At the r²SCAN level, Zr2Sn in Pnma shows an elastic constant C11 of 174 GPa, an elastic constant C12 of 101 GPa, an elastic constant C13 of 49.9 GPa, an elastic constant C22 of 174 GPa, an elastic constant C23 of 78.1 GPa and an elastic constant C33 of 200 GPa.
According to r2SCAN+rVV10, C8H12CoN2O4S in #26 has a main component V_zz of the EFG tensor at N of -6.61 ×10²¹ V/m², a η_Q(N) of 0.36, an absolute value of the nuclear quadrupole coupling constant of nitrogen of 3.27 MHz, a position of the highest-frequency peak in the nitrogen NQR spectrum of 2.74 MHz, a main component V_zz of the EFG tensor at Co of -11.9 ×10²¹ V/m² and a η_Q(Co) of 0.93.
At the r2SCAN+U level, Cs4NpBr7 in #12 shows an atomic volume of 45.8 A^3/atom.
According to r²SCAN, Li7CoN4 in P42/nmc has an energy offset between the first and second valence bands of 0.43 eV.
At the r²SCAN level, VPd6Pt2 in #69 shows an elastic constant C44 of 91.2 GPa, an elastic constant C55 of 103 GPa and an elastic constant C66 of 101 GPa.
According to r2SCAN+rVV10, Zn2GaTe4 in #121 has a main component V_zz of the EFG tensor at Zn of 0.10 ×10²¹ V/m², a η_Q(Zn) of 0.00, an absolute value of the nuclear quadrupole coupling constant of zinc of 0.299 MHz, a position of the highest-frequency peak in the zinc NQR spectrum of 0.090 MHz, a main component V_zz of the EFG tensor at Ga of 0.50 ×10²¹ V/m² and a η_Q(Ga) of 0.00.
According to r2SCAN+rVV10, Ba4AsP2 in #122 has a J_s of 0.035 T and a spin polarisation at the Fermi level of -48 %.
At the r²SCAN level, BaCu2Al in #194 shows a PDOS(E_F) of barium 5d orbitals per eV per atom of Ba of 0.68, a PDOS(E_F) of copper 3d orbitals per eV per atom of Cu of 0.12 and a PDOS(E_F) of aluminum 3p orbitals per eV per atom of Al of 0.71.